{"compound": "ZrFe4Al8", "space_group": "I4/mmm, no. 139", "method": "r²SCAN", "upper limit of the phonon spectrum [cm^-1]": 451, "phonon band centre [cm^-1]": 259, "Debye temperature θD from the average phonon frequency [K]": 497, "maximum phonon gap width Δω_max [cm^-1]": 14, "zero-point energy (ZPE) [meV atom⁻¹]": 48.2, "mass-specific isochoric heat capacity at 298 K [J/(g K)]": 0.532}
{"compound": "Ag2HgSnTe2S2", "space_group": "C2, no. 5", "method": "r2SCAN+rVV10", "remark": "may be too low, without LO-TO splitting", "upper limit of the phonon spectrum [cm^-1]": 330}
{"compound": "Hf6Pd7Al16", "space_group": "Fm-3m", "method": "r²SCAN", "upper limit of the phonon spectrum [cm^-1]": 395, "phonon band centre [cm^-1]": 215, "Debye temperature θD from the average phonon frequency [K]": 413, "maximum phonon gap width Δω_max [cm^-1]": 19, "zero-point energy (ZPE) [meV atom⁻¹]": 40.0, "mass-specific isochoric heat capacity at 298 K [J/(g K)]": 0.290}
{"compound": "Rb6AuI3Br2", "space_group": "C2/m, no. 12", "method": "r2SCAN+rVV10", "upper limit of the phonon spectrum [cm^-1]": 114, "highest zone-center longitudinal optical phonon frequency [cm^-1]": 114, "phonon band centre [cm^-1]": 64, "Debye temperature θD from the average phonon frequency [K]": 124, "maximum phonon gap width Δω_max [cm^-1]": 0, "zero-point energy (ZPE) [meV atom⁻¹]": 12.0}
{"compound": "ordered Sr0.25Ca0.75O", "space_group": "Pm-3m, no. 221", "method": "r²SCAN", "upper limit of the phonon spectrum [cm^-1]": 545, "highest zone-center longitudinal optical phonon frequency [cm^-1]": 545, "phonon band centre [cm^-1]": 267, "Debye temperature θD from the average phonon frequency [K]": 513, "maximum phonon gap width Δω_max [cm^-1]": 64, "zero-point energy (ZPE) [meV atom⁻¹]": 49.7}
{"compound": "SI2O6", "space_group": "C2/c", "method": "r2SCAN+rVV10", "upper limit of the phonon spectrum [cm^-1]": 1148, "highest zone-center longitudinal optical phonon frequency [cm^-1]": 1148}
{"compound": "K4Al3Si3O12Cl", "space_group": "P-43n, no. 218", "method": "r²SCAN", "upper limit of the phonon spectrum [cm^-1]": 1114, "phonon band centre [cm^-1]": 433, "Debye temperature θD from the average phonon frequency [K]": 830, "maximum phonon gap width Δω_max [cm^-1]": 248, "zero-point energy (ZPE) [meV atom⁻¹]": 80.5, "mass-specific isochoric heat capacity at 298 K [J/(g K)]": 0.731}
{"compound": "cesium tetrabromomercurate", "space_group": "P21/c, no. 14", "method": "r2SCAN+rVV10", "remark": "has imaginary modes", "upper limit of the phonon spectrum [cm^-1]": 183, "highest zone-center longitudinal optical phonon frequency [cm^-1]": 183}
{"compound": "Ni2Si(P2O7)2", "space_group": "C2/c, no. 15", "method": "r2SCAN+U", "upper limit of the phonon spectrum [cm^-1]": 1313, "highest zone-center longitudinal optical phonon frequency [cm^-1]": 1313, "phonon band centre [cm^-1]": 534, "Debye temperature θD from the average phonon frequency [K]": 1024, "maximum phonon gap width Δω_max [cm^-1]": 164, "zero-point energy (ZPE) [meV atom⁻¹]": 99.3}
{"compound": "AgC6F5", "space_group": "Cmcm", "method": "r2SCAN+rVV10", "upper limit of the phonon spectrum [cm^-1]": 1647, "phonon band centre [cm^-1]": 608, "Debye temperature θD from the average phonon frequency [K]": 1166, "maximum phonon gap width Δω_max [cm^-1]": 195, "zero-point energy (ZPE) [meV atom⁻¹]": 113.0, "mass-specific isochoric heat capacity at 298 K [J/(g K)]": 0.640}
{"compound": "AlTaO4", "space_group": "Pnc2", "method": "r²SCAN", "upper limit of the phonon spectrum [cm^-1]": 893, "phonon band centre [cm^-1]": 428, "Debye temperature θD from the average phonon frequency [K]": 820, "maximum phonon gap width Δω_max [cm^-1]": 17, "zero-point energy (ZPE) [meV atom⁻¹]": 79.5, "mass-specific isochoric heat capacity at 298 K [J/(g K)]": 0.385}
{"compound": "ZnFeGaO4", "space_group": "Imma, no. 74", "method": "r2SCAN+U", "upper limit of the phonon spectrum [cm^-1]": 683, "phonon band centre [cm^-1]": 360, "Debye temperature θD from the average phonon frequency [K]": 691, "maximum phonon gap width Δω_max [cm^-1]": 0, "zero-point energy (ZPE) [meV atom⁻¹]": 67.0, "mass-specific isochoric heat capacity at 298 K [J/(g K)]": 0.524}
{"compound": "lithium indium tungstate", "space_group": "C2/c, no. 15", "method": "r²SCAN", "upper limit of the phonon spectrum [cm^-1]": 932, "highest zone-center longitudinal optical phonon frequency [cm^-1]": 930, "phonon band centre [cm^-1]": 389, "Debye temperature θD from the average phonon frequency [K]": 745, "maximum phonon gap width Δω_max [cm^-1]": 33, "zero-point energy (ZPE) [meV atom⁻¹]": 72.3}
{"compound": "TiAu4", "space_group": "I4/m, no. 87", "method": "r²SCAN", "upper limit of the phonon spectrum [cm^-1]": 221, "phonon band centre [cm^-1]": 115, "Debye temperature θD from the average phonon frequency [K]": 220, "maximum phonon gap width Δω_max [cm^-1]": 36, "zero-point energy (ZPE) [meV atom⁻¹]": 21.4, "mass-specific isochoric heat capacity at 298 K [J/(g K)]": 0.145}
{"compound": "cobalt metastannate", "space_group": "R-3, no. 148", "method": "r2SCAN+U", "upper limit of the phonon spectrum [cm^-1]": 651, "phonon band centre [cm^-1]": 351, "Debye temperature θD from the average phonon frequency [K]": 673, "maximum phonon gap width Δω_max [cm^-1]": 23, "zero-point energy (ZPE) [meV atom⁻¹]": 65.2, "mass-specific isochoric heat capacity at 298 K [J/(g K)]": 0.427}
{"compound": "AuSeO4", "space_group": "P-1, no. 2", "method": "r2SCAN+rVV10", "upper limit of the phonon spectrum [cm^-1]": 955, "highest zone-center longitudinal optical phonon frequency [cm^-1]": 955}
{"compound": "Cs2Th(NO3)6", "space_group": "P21/c, no. 14", "method": "r²SCAN", "upper limit of the phonon spectrum [cm^-1]": 1595, "highest zone-center longitudinal optical phonon frequency [cm^-1]": 1591, "phonon band centre [cm^-1]": 534, "Debye temperature θD from the average phonon frequency [K]": 1024, "maximum phonon gap width Δω_max [cm^-1]": 461, "zero-point energy (ZPE) [meV atom⁻¹]": 99.2}
{"compound": "copper tungstate", "space_group": "P-1, no. 2", "method": "r²SCAN", "upper limit of the phonon spectrum [cm^-1]": 1028, "highest zone-center longitudinal optical phonon frequency [cm^-1]": 1028, "phonon band centre [cm^-1]": 382, "Debye temperature θD from the average phonon frequency [K]": 733, "maximum phonon gap width Δω_max [cm^-1]": 107, "zero-point energy (ZPE) [meV atom⁻¹]": 71.1}
{"compound": "Mn2HfSe6", "space_group": "C2/m, no. 12", "method": "r2SCAN+rVV10", "remark": "may be too low, without LO-TO splitting", "upper limit of the phonon spectrum [cm^-1]": 288}
{"compound": "MnTi(PO4)2", "space_group": "P21/m, no. 11", "method": "r2SCAN+U", "upper limit of the phonon spectrum [cm^-1]": 1297, "highest zone-center longitudinal optical phonon frequency [cm^-1]": 1296, "phonon band centre [cm^-1]": 491, "Debye temperature θD from the average phonon frequency [K]": 943, "maximum phonon gap width Δω_max [cm^-1]": 194, "zero-point energy (ZPE) [meV atom⁻¹]": 91.4}
{"compound": "Gd3CdAlS7", "space_group": "P63", "method": "r²SCAN", "upper limit of the phonon spectrum [cm^-1]": 474, "highest zone-center longitudinal optical phonon frequency [cm^-1]": 473, "phonon band centre [cm^-1]": 197, "Debye temperature θD from the average phonon frequency [K]": 378, "maximum phonon gap width Δω_max [cm^-1]": 66, "zero-point energy (ZPE) [meV atom⁻¹]": 36.6}
{"compound": "SrCuIrO5", "space_group": "C2/c, no. 15", "method": "r²SCAN", "remark": "has imaginary modes; may be too low, without LO-TO splitting", "upper limit of the phonon spectrum [cm^-1]": 760}
{"compound": "Cs2LiInCl6", "space_group": "R-3m", "method": "r2SCAN+rVV10", "upper limit of the phonon spectrum [cm^-1]": 318, "phonon band centre [cm^-1]": 138, "Debye temperature θD from the average phonon frequency [K]": 264, "maximum phonon gap width Δω_max [cm^-1]": 0, "zero-point energy (ZPE) [meV atom⁻¹]": 25.6, "mass-specific isochoric heat capacity at 298 K [J/(g K)]": 0.396}
{"compound": "TaMnCoGa", "space_group": "F-43m, no. 216", "method": "r²SCAN", "remark": "may be too low, without LO-TO splitting", "upper limit of the phonon spectrum [cm^-1]": 325}
{"compound": "NiCu2Zn", "space_group": "P4/mmm, no. 123", "method": "r²SCAN", "upper limit of the phonon spectrum [cm^-1]": 268, "phonon band centre [cm^-1]": 178, "Debye temperature θD from the average phonon frequency [K]": 341, "maximum phonon gap width Δω_max [cm^-1]": 0, "zero-point energy (ZPE) [meV atom⁻¹]": 33.1, "mass-specific isochoric heat capacity at 298 K [J/(g K)]": 0.372}
{"compound": "GdBi2O4Br", "space_group": "P4/mmm, no. 123", "method": "r²SCAN", "upper limit of the phonon spectrum [cm^-1]": 570, "phonon band centre [cm^-1]": 247, "Debye temperature θD from the average phonon frequency [K]": 474, "maximum phonon gap width Δω_max [cm^-1]": 0, "zero-point energy (ZPE) [meV atom⁻¹]": 46.0, "mass-specific isochoric heat capacity at 298 K [J/(g K)]": 0.239}
{"compound": "Cs2GeSe4", "space_group": "C2/m", "method": "r2SCAN+rVV10", "upper limit of the phonon spectrum [cm^-1]": 342, "highest zone-center longitudinal optical phonon frequency [cm^-1]": 342, "phonon band centre [cm^-1]": 116, "Debye temperature θD from the average phonon frequency [K]": 223, "maximum phonon gap width Δω_max [cm^-1]": 49, "zero-point energy (ZPE) [meV atom⁻¹]": 21.6}
{"compound": "BiSbS3", "space_group": "C2/m", "method": "r2SCAN+rVV10", "upper limit of the phonon spectrum [cm^-1]": 324, "highest zone-center longitudinal optical phonon frequency [cm^-1]": 324}
{"compound": "Sr2ThH8", "space_group": "Immm, no. 71", "method": "r²SCAN", "upper limit of the phonon spectrum [cm^-1]": 1320, "phonon band centre [cm^-1]": 672, "Debye temperature θD from the average phonon frequency [K]": 1289, "maximum phonon gap width Δω_max [cm^-1]": 309, "zero-point energy (ZPE) [meV atom⁻¹]": 125.0, "mass-specific isochoric heat capacity at 298 K [J/(g K)]": 0.316}
{"compound": "CuMg6MnO8", "space_group": "P4/mmm", "method": "r2SCAN+U", "remark": "has imaginary modes; may be too low, without LO-TO splitting", "upper limit of the phonon spectrum [cm^-1]": 621}
{"compound": "Ta5AuS", "space_group": "F-43m, no. 216", "method": "r²SCAN", "upper limit of the phonon spectrum [cm^-1]": 341, "phonon band centre [cm^-1]": 155, "Debye temperature θD from the average phonon frequency [K]": 297, "maximum phonon gap width Δω_max [cm^-1]": 66, "zero-point energy (ZPE) [meV atom⁻¹]": 28.8, "mass-specific isochoric heat capacity at 298 K [J/(g K)]": 0.146}
{"compound": "Ca2SnTe3", "space_group": "Immm, no. 71", "method": "r2SCAN+rVV10", "upper limit of the phonon spectrum [cm^-1]": 208, "highest zone-center longitudinal optical phonon frequency [cm^-1]": 208, "phonon band centre [cm^-1]": 108, "Debye temperature θD from the average phonon frequency [K]": 208, "maximum phonon gap width Δω_max [cm^-1]": 24, "zero-point energy (ZPE) [meV atom⁻¹]": 20.1}